First-principles data

* Mo(NH3)I2* decomposition to Mo(NH3)I* + I* over Mo/N-terminated β-Mo2N(001): harmonic transition-state theory on r2SCAN+rVV10//rev-vdW-DF2 (remark: the same calculation in rev-vdW-DF2 missed its lab check on barriers; the saddle has no imaginary mode on a rigid slab; the saddle is mainly another motion than the bond's breaking) log10 k_fwd (s⁻¹) at 200 °C 12.4, log10 k_fwd (s⁻¹) at 300 °C 12.4, log10 k_fwd (s⁻¹) at 400 °C 12.5, log10(k_rev/s⁻¹) at 300 °C, per site at unit coverages 9.3
* SiHCl2* dissociation to SiCl2* and H* on NiSi(010) with mixed Ni/Si termination (indexed with b < a < c): harmonic transition-state theory on r2SCAN+rVV10//rev-vdW-DF2 (remark: the same calculation in rev-vdW-DF2 missed its lab check on barriers) log10 k_fwd (s⁻¹) at 200 °C 9.0, log10 k_fwd (s⁻¹) at 300 °C 9.9, log10 k_fwd (s⁻¹) at 400 °C 10.4, log10(k_rev/s⁻¹) at 300 °C, per site at unit coverages 3.0
* loss of one H atom from adsorbed CH2OH to the surface, forming HCHO* and H*, on Al-terminated NiAl(100): harmonic transition-state theory on RPBE//rev-vdW-DF2 log10 k_fwd (s⁻¹) at 200 °C 9.0, log10 k_fwd (s⁻¹) at 300 °C 9.7, log10 k_fwd (s⁻¹) at 400 °C 10.1, log10(k_rev/s⁻¹) at 300 °C, per site at unit coverages 1.6
* reaction HfH(cyclo[CCHCHCHCH])Cp(NH)* → HfH(cyclo[CCHCHCHCH])(Cp)* + NH* on Hf/N-terminated HfN(100): harmonic transition-state theory on r2SCAN+rVV10//rev-vdW-DF2 (remark: the same calculation in rev-vdW-DF2 missed its lab check on barriers) log10 k_fwd (s⁻¹) at 200 °C -4.8, log10 k_fwd (s⁻¹) at 300 °C -1.8, log10 k_fwd (s⁻¹) at 400 °C 0.3, log10(k_rev/s⁻¹) at 300 °C, per site at unit coverages 12.1